Calculated properties

Task: estimate the r2SCAN+rVV10 result for CdTlSb (space group Pnma).
Answer: magnetic moment per atom 0.00 μB/atom

Task: estimate the LDA against the same structure result for RhO(OH) (space group R3m) (compare: structure).
Answer: total energy in the local density approximation minus that of the lower structure in the attempt's report 61 meV/atom